Simulation summary

r²SCAN+rVV10 run on AlN with dual cation substitution by Zn (16.7%) and Hf (16.7%) in the layered-hexagonal (h-BN-type) phase, layers held planar, -3% biaxial strain relative to the wurtzite phase's (0001) plane, one Al32Zn8Hf8N48 SQS cell finished: effective coordination number around Al = 3.3, average bond length of Al = 1.794 angstrom, effective coordination number around Zn = 3.2, average bond length of Zn = 1.907 angstrom, effective coordination number around Hf = 4.0, average bond length of Hf = 2.021 angstrom
transition-state theory with Eckart tunneling on ωB97M-V//ωB97X-D3(BJ) run on gas-phase ligand-exchange reaction TaH(CH3)2Cl2 + BH3 → TaH2(CH3)Cl2 + BH2CH3 (remark: not checked against measurements; in ωB97M-V at 300 °C it's limited by collisions, so only an upper bound; overstated, as the saddle lies below the reactants; the pair may be trapped as a complex) finished: log10 of the per-collision reaction probability at 100 °C in the high-pressure limit = 0.0, log10 of the per-collision reaction probability at 200 °C in the high-pressure limit = 0.0, log10 of the per-collision reaction probability at 300 °C in the high-pressure limit = 0.0, log10 of the per-collision reaction probability at 400 °C in the high-pressure limit = 0.0
DFT (r2SCAN) run on amorphous Ga-Zn-O with Ga:Zn = 2:1, Zn atom (bonded to 4 O; to 5 O without the defect; 3.13 Å from the defect) at an O vacancy with one H 3.0 Å away (charge -1; as H on metal; the missing O was bonded to 2 Ga and 2 Zn; the metals nearest to the vacant site are Ga at 1.1 Å, Ga at 1.7 Å, Zn at 2.5 Å, Ga at 3.2 Å and Zn at 3.4 Å) (remark: such values missed their lab check; a learned potential made the glass; metals trap two of the electrons; includes a lasting rearrangement of the glass) finished: ⁶⁷Zn quadrupolar coupling constant C_Q = -12.2 MHz, η_Q = 0.69
DD-PBE0 on HSE06 geometries run on 4H-SiC, Be(C), 4H polytype, charge +3, spin 1/2, on the quasi-cubic site of C, about C1 symmetry, nucleus: C with 4 Si at 1.85 to 1.89 Å, 1.85 Å from the atom with the most spin finished: isotropic ¹³C hyperfine coupling constant = 18.1 MHz, ¹³C anisotropic hyperfine parameter b (A∥ = a + 2b) = 4.04 MHz, site spin magnetisation (Voronoi-cell integration) = 0.042 electrons
hybrid DFT (HSE06) run on near-interface Si dangling bond (three N neighbours) with an extra H, Si3N4 on polar-face Al0.25Ga0.75N, a-Si3N4/Al0.25Ga0.75N(000-1) N-face, interface 2, 5.1 Å into the a-Si3N4 (remark: one site in one model; a lower structure may be missing; not checked against measurements) finished: energy cost of removing the bound H as a free atom with E_F at mid-gap of Al0.25Ga0.75N = 4.00 eV, energy released on binding a free H atom with the Fermi level at the bottom of the Al0.25Ga0.75N conduction band = 3.45 eV
rev-vdW-DF2 run on the reaction MoO2Cl2* → MoO2Cl* + Cl* on Mo(321) precovered with 5.4 Si per nm², 1.11 nm² cell (remark: the barrier may be too high, as the path starts above the reactants' lowest state) finished: molybdenum-chlorine distance in the activated complex (bond being broken) = 2.95 angstrom, ν‡ (magnitude of the imaginary frequency, fixed slab) = 72 cm-1, net Bader charge of the adsorbate at the transition state = -1.86 e, zero-point energy contribution to the forward activation barrier = -0.03 eV
hybrid DFT (HSE06) run on tetragonal GeO2, Os(Ge), most favourable atomic arrangement for each defect charge (remark: the spin is unsure; not checked against measurements) finished: relaxation volume in charge state +1 with the Fermi level at the valence band maximum = 5.2 Å^3, relaxation volume for q = +1, E_F at the CBM = 13.7 Å^3
HSE06 (partly with r²SCAN force constants) + T-matrix and Boltzmann transport run on diamond-cubic Ge, Ta(Ge), defect charge +1, off-center Ta resembling an interstitial next to a vacancy, scattering by free carriers excluded, 1e20 defects per cm³ (remark: the same calculation in r2SCAN missed its lab check on dopants that give free carriers; from a small supercell, whose images affect the defect strongly) finished: lattice thermal conductivity κ_L at room temperature for a boundary mean free path of 20 nm = 5.15 W/(m·K), lattice thermal conductivity κ_L at room temperature for a boundary mean free path of 100 nm = 8.42 W/(m·K), lattice thermal conductivity κ_L at room temperature for a boundary mean free path of 1000 nm = 14.2 W/(m·K)
HISS run on regular (non-defect) O atom near the HfO2-on-Si(001) interface, 0.3 Å into the amorphous HfO2 from interface 1, the upper (001) face of Si against HfO2, total charge +1, reaction: H in a bond of the channel → H on the interface's O (remark: one path at one site in one model; not checked against measurements) finished: energy change of the reaction (products minus reactants) = 0.67 eV
HISS run on Ga DB backed by three N atoms near the interface of SiO2 with the polar faces of GaN, 0.7 Å into the GaN from interface 1, the Ga face, (0001), of GaN against SiO2, total charge 0, reaction: among the atoms of Ga-H + H′2, a step that breaks Ga-O, Ga-H and H-H and forms Ga-H and H-H (remark: one path at one site in one model; a more direct path may be much lower; the products have a lower arrangement; not checked against measurements) finished: activation energy of the reverse reaction = 0.43 eV
rev-vdW-DF2 run on reaction Rh(CH2CHCH2)(CO)2* → Rh(CH2CHCH2)(CO)* + CO* on Si-terminated MnP-type RhSi(011) (axes b < a < c) precovered with 7.6 I per nm², surface cell area 1.58 nm² (remark: this method missed its lab check on clean surfaces' barriers; it binds differently on the clean surface; the clean surface's value is doubtful) finished: transition-state energy relative to that on the clean surface, both referenced to the gas phase = 2.86 eV
r²SCAN+rVV10 run on clean α-Al2O3(0001) surface, band of the symmetric N-C stretch of CH3 bonded to N (the lower in wavenumber of 2 such; one mode per cell) at the reacting site after the step SiMe2(NMe2)2 → SiMe2(NMe2)* + NMe2*, cell area 1.4 nm² (remark: other bonds also changed, which the equation doesn't show; the product may have lower forms) finished: average length of the stretching bonds = 1.492 angstrom, axial component of the bond's Cartesian interatomic force constant = 16.2 eV/Å², share of the assigned vibration in the band = 79 %